We ran hybrid DFT (HSE06) on the (10-10) surface of Zn3Se2Te (P63mc) (3.5 Å film) and found that its ionization energy is 5.9 eV. When N substituting for O in AmO2 (Fm-3m) (1 in 16) is calculated with DFT (r2SCAN), the substitution energy is 4.2 eV. When the Ti_Co (q = 0) defect in Al3Co2Ti3 (P-62m) (24-atom supercell) is calculated with DFT (r2SCAN), the mean outward shift of the defect site's first shell of neighbours is 0.064 Å and the largest shift of a host atom is 0.085 Å. We ran r²SCAN+rVV10 on the Ni4TiP2(001) surface (P42/mnm) (thickness t = 8.8 Å) and found that its computed band gap is 0.0 eV. We ran vdW-DF2 on the Pd_Zn (q = 0) defect in ZnPdSr2 (R3m) (28-atom host supercell, chemical potentials taken from the elemental phases) (remark: doubtful: it includes the strain energy of another functional's geometry) and found that its defect formation energy is -0.3 eV. When Al6Sr (P4/mmm) is calculated with optB88-vdW, the density of states within about 0.4 eV of the Fermi level is 0.308 states/eV per atom. When the Ag_Pd defect (14-fold site) in Pd3Si (I-4) (8.33% Ag doping) is calculated with hybrid DFT (HSE06), the density of states within about 0.4 eV of the Fermi level is 0.303 states/eV per atom. We ran DFT-PBEsol on the GaNbF6(001) surface (Fm-3m) (thickness t = 13.4 Å) and found that its surface energy is 0.0 J/m2. When Sb4P3Se (Pm) is calculated with DFT (r2SCAN), the density of states within about 0.4 eV of the Fermi level is 0.307 states/eV per atom. When the Rh5Ge2Si(100) surface (Pbam) (thickness t = 13.4 Å) is calculated with PET-OMat-S (machine-learned potential), the surface energy is 1.5 J/m2. We ran DFT (r2SCAN) on the ordered BaS0.2Se0.8(100) surface (Immm) (thickness t = 9.2 Å) and found that its ionization energy is 4.1 eV. When the Mg_i (q = 0) defect in ordered Mg0.25Zn0.75Se0.75Te0.25 (P3m1) (32-atom host supercell, chemical potentials taken from the elemental phases) is calculated with mBEEF (remark: doubtful: it includes the strain energy of another functional's geometry), the defect formation energy is 0.9 eV. When a vanadium dopant on a tungsten site in WRbCl6 (R-3m) (on 1 of 4 sublattice sites) is calculated with r²SCAN+rVV10, the spin polarisation near the Fermi level is 87.72 %, the net spin moment of the cell is 3 μB and the largest spin moment on one atom is 0.974 μB. When the In_Al defect in Al4Ti2Hf (I4/mmm) (on 1 of 16 sublattice sites) is calculated with MS2 (remark: doubtful: it includes the strain energy of another functional's geometry), the substitution energy is 0.5 eV. We ran PBEsol+D3(BJ) on the Pb_Al defect (site 1 of 2) in Al2Ga3BAs6 (P1) (on 1 of 4 sublattice sites) (remark: doubtful: it includes the strain energy of another functional's geometry) and found that its substitution energy is 2.0 eV. We ran DFT-PBEsol on ordered InP0.125As0.875 (R3m) and found that its shear modulus (Hill average) is 26.50 GPa, its Young's modulus (Hill average) is 68.83 GPa, its elastic constant C11 is 97.97 GPa, its elastic constant C12 is 39.43 GPa and its elastic constant C13 is 33.24 GPa. We ran r²SCAN+SOC on the (101) surface of Nb5Mo4Ru (P4/mmm) (12.5 Å film) and found that its work function is 3.6 eV. We ran DFT (r2SCAN) on the AlCu4Y5(110) surface (P4/mmm) (thickness t = 9.7 Å) and found that its surface energy is 1.2 J/m2. When the Au_Ga defect in 3R-GaCuO2 (14.3% Au doping) is calculated with PBEsol+SOC, the net spin moment of the cell is 1.954 μB, the largest spin moment on one atom is 0.757 μB and the largest orbital moment on one atom, in size is 0.267 μB. We ran PBEsol+D3(BJ) on a free-standing 2D crystal of ordered In0.5Ga0.5Se0.75Te0.25 (Pm) (layer count 2) (remark: doubtful) and found that its electron affinity is 4.6 eV. When the ordered FrBr0.8I0.2(100) surface (Immm) (thickness t = 5.2 Å) is calculated with PET-MAD-S 1.6+D3(BJ) (machine-learned potential), the surface energy is 0.2 J/m2. We ran hybrid DFT (HSE06) on the H_i (q = 0) defect in W7V (P4/mmm) (V-rich limit, 32-atom supercell) (remark: doubtful: it includes the strain energy of another functional's geometry) and found that its defect formation energy is 0.4 eV. We ran DFT-PBEsol on the Sc4GeS3(100) surface (I4/mmm) (thickness t = 13.1 Å) and found that its density of states within about 0.2 eV of the Fermi level is 0.398 states/eV per atom. We ran r²SCAN+rVV10 on a neutral W vacancy (5-fold site) in W2CrTeO12 (P1) (32-atom cell) and found that its computed widest gap near the Fermi level is 1.090 eV and its computed gap between filled and empty levels is 1.090 eV. We ran DFT (r2SCAN) on the H_i (q = 0) defect in Rb2P3 (Fmmm) (30-atom supercell) and found that its largest shift of a host atom is 0.247 Å. When the CoTa(10-10) surface (P63/mmc) (thickness t = 8.6 Å) is calculated with mBEEF, the density of states within about 0.2 eV of the Fermi level is 1.115 states/eV per atom. When the Hg_Ga defect in ordered In0.2Ga0.8P (I-4) (on 1 of 12 sublattice sites) is calculated with hybrid DFT (HSE06), the computed widest gap near the Fermi level is 2.078 eV and the computed gap between filled and empty levels is 0.000 eV. When the ordered Cd0.8Hg0.2Se(11-20) surface (R3m) (thickness t = 8.6 Å) is calculated with MGGAC, the electron affinity is 4.2 eV. When the PtNbSi(010) surface (Pnma) (thickness t = 5.7 Å) is calculated with PET-OMAD-S (machine-learned potential), the surface energy is 2.4 J/m2. When the PtCaAs(110) surface (Pmc21) (thickness t = 7.8 Å) is calculated with EV93, the ionization energy is 3.1 eV. When Sc3Si (Pnma) is calculated with DFT (r2SCAN), the volume is 22 Å³/atom. We ran SG4 on chalcopyrite BeSiN2 (I-42d) and found that its mean electron mass is 0.35 m_e.